When the vacancy-yttrium pair (Va_Al–Y_Al) in aluminum nitride (charge -1, spin 1, about Cs symmetry, nucleus: N with 4 Al at 1.88 to 1.89 Å, 2.89 Å from the atom with the most spin, mean of 2 alike) is calculated with r2SCAN on HSE06 geometries (remark: in a test radical the isotropic part was over 25% off the all-electron value), the isotropic hyperfine parameter A_iso of ¹⁴N is 1.91 MHz and the ¹⁴N anisotropic hyperfine constant b (A∥ = a + 2b) is 1.01 MHz. When the boron-boron pair (B_N–B_N) in hexagonal boron nitride (at the measured lattice, charge +1, spin 1/2, about Cs symmetry, nucleus: N with 3 B at 1.40 to 1.42 Å, 2.51 Å from the atom with the most spin) is calculated with HSE06 hybrid DFT, the isotropic hyperfine parameter A_iso of ¹⁴N is 2.75 MHz, the ¹⁴N anisotropic hyperfine constant b (A∥ = a + 2b) is 4.42 MHz, the ¹⁴N quadrupole coupling constant e²qQ/h is 1.45 MHz, the EFG asymmetry parameter η is 0.59, the integrated spin magnetization in the atom's Voronoi volume is 0.080 electrons and the local s-channel spin population (PAW-sphere projection) is 0.002 electrons.